{"compound": "Si(GeH3)3-H + H2O2 + HCl in water, oxidation at the Si-H bond (cluster model of SiGe)", "system": "+3 explicit H2O, [preassociated etchant] = 1 M, one-step oxidation", "method": "B3LYP-D4/C-PCM", "remark": "this method missed its lab check", "G(top) − G(bottom) at 25 °C for the two points that set the ωB97M-V barrier [kJ mol⁻¹]": 111.8}
{"compound": "tungsten mononitride (WN)", "space_group": "Pm-3m, no. 221", "system": "He diffusing interstitially", "method": "PBEsol + harmonic transition-state theory on rescaled r2SCAN geometries and vibrations", "remark": "not checked against measurements; one saddle of the network is mostly a move of host atoms, with an assumed prefactor; a lower path may have been missed", "log₁₀ D (D in m²/s) at 100 °C": -75.9, "log₁₀ D (D in m²/s) at 400 °C": -44.6, "log₁₀ D (D in m²/s) at 800 °C": -30.0, "activation energy for diffusion from the Arrhenius slope at 400 °C [eV]": 5.21, "log10 of the diffusion pre-exponential factor D_0 (m²/s) at 400 °C": -5.5}
{"compound": "the reaction CH3OH* → CH3O* + H* on Ir(211) precovered with 1.6 (Cp) per nm²", "system": "1.82 nm² cell", "method": "rev-vdW-DF2", "remark": "this method missed its lab check on clean surfaces' barriers; any barrier to entering the layer is left out", "transition-state energy referenced to the vapor-phase reactant [eV]": -0.29}
{"compound": "wurtzite aluminum nitride", "space_group": "P63mc, no. 186", "system": "vacancy–S complex (V_N–S_N), charge -1, spin 1/2, about C1 symmetry, nucleus: Al with 3 N at 1.93 to 1.95 Å, 2.91 Å from the atom with the most spin", "method": "HSE06 hybrid DFT", "remark": "the isotropic part lacks core polarization", "smallest-magnitude principal value of the ²⁷Al hyperfine tensor [MHz]": 173, "principal ²⁷Al hyperfine coupling of second-largest magnitude [MHz]": 177, "principal ²⁷Al hyperfine coupling of largest magnitude [MHz]": 219}
{"compound": "bare monoclinic ZrO2(001)", "system": "Mo atom (in ClMoO2; bonded to 2 O and Cl, and to 2 O of the surface) of reacted MoO2Cl2 (split into ClMoO2 (on O and Zr) and Cl (on Zr)), coverage 0.93 per nm²", "method": "r2SCAN ΔSCF on r2SCAN+rVV10 geometries", "remark": "not checked against measurements; the surface is metastable, as it has a lower form; other products may be lower; less sure for a transition metal in a compound", "initial-state term of the Mo 3d5/2 BE shift against Mo with bonds to 2 O and 2 Cl in MoO2Cl2 vapour [eV]": 0.67}
{"compound": "homogeneous gas-phase protolytic reaction between AlH(C2H5)2 and H2 producing AlH2(C2H5) and C2H6", "method": "ωB97M-V//ωB97X-D3(BJ)", "Eckart-barrier tunneling enhancement factor at the highest saddle point at 100 °C": 4.5, "Eckart-barrier tunneling enhancement factor at the highest saddle point at 200 °C": 2.3, "Eckart-barrier tunneling enhancement factor at the highest saddle point at 300 °C": 1.7, "Eckart-barrier tunneling enhancement factor at the highest saddle point at 400 °C": 1.5}
{"compound": "pristine Ru(0001)", "system": "ordered monolayer of the carboxylic acid C19H38O2 (R-COOH → RCOO* + ½ H2, R = octadecyl)", "method": "BEEF-vdW on rev-vdW-DF2 geometries", "remark": "not checked against measurements; a small difference, which magnifies errors", "energy change per molecule added on taking the packing density from 3.97 to 4.54 per nm² (negative if energy is released) [eV]": -1.5, "energy change per molecule added on taking the packing density from 4.54 to 5.29 per nm² (negative if energy is released) [eV]": -3.0}
{"compound": "In-Ga-Zn oxide (amorphous, 3:1:1 metal atomic ratio)", "system": "O atom (bonded to 3 In and 1 Zn; 2.71 Å from the defect) at an O vacancy holding one H (charge -1; as H on metal; the missing O was bonded to 2 In, 1 Ga and 1 Zn; nearest metals Zn at 2.0 Å, Ga at 2.1 Å, In at 2.3 Å, In at 2.5 Å and In at 3.2 Å)", "method": "r2SCAN meta-GGA", "remark": "not checked against measurements; a learned potential made the glass; it may ionize in a larger cell; metals trap two of the electrons, and in HSE06 such forms are almost never as stable as charge +1; without the cell's charged background, about 0.2 eV higher per unit of positive charge; with the core hole its sign may differ", "initial-state O 1s core-level binding energy shift relative to the O average in the defect-free film [eV]": -0.09, "initial-state O 1s core-level binding energy shift relative to the same atom in the defect-free structure [eV]": 0.02}
{"compound": "palladium monosilicide (PdSi)", "space_group": "Pnma, no. 62", "system": "free-standing [100] nanowire (d = 0.97 nm), 28-atom Pd14Si14 repeat unit", "method": "PBEsol on rescaled r2SCAN geometries", "remark": "partly reconstructed from the ideal cut", "electronic density of states at the Fermi energy, N(E_F) [states/(eV atom)]": 0.191}
{"compound": "post-reaction complex for the gas-phase ligand metathesis WO(C2H5)F3 + Zn(C2H5)2 → WO(C2H5)2F2 + Zn(C2H5)F", "system": "singlet state", "method": "r2SCAN-D4//ωB97X-D3(BJ)", "remark": "not checked against measurements", "relative enthalpy ΔH at 298 K (isolated reactants taken as zero) [kJ mol⁻¹]": -67.0}
{"compound": "pristine monoclinic HfO2(001)", "system": "B atom (bonded to 4 H and B; 1.8 Å above the adsorbate-free surface's top heavy atom) of intact adsorbed B2H6, θ = 0.95 nm⁻²", "method": "PBEsol ΔSCF on r2SCAN+rVV10 geometries", "remark": "its lab check passed, but had no case like this; the surface is metastable, as it has a lower form; at best metastable, as a reacted form is lower; a bond of the surface opens", "B 1s core ionization energy (relative to the vacuum level of the surface with no adsorbate, calibrated using one experimental peak) [eV]": 196.42}
{"compound": "layered hexagonal GaN co-doped with 16.7 cat% Mg and 8.33 cat% Ta, held flat", "system": "stress-free, Ga36Mg8Ta4N48 SQS supercell, one configuration", "method": "r2SCAN+rVV10", "remark": "not checked against measurements", "cell length a [Å]": 3.385, "lattice constant c [Å]": 4.540}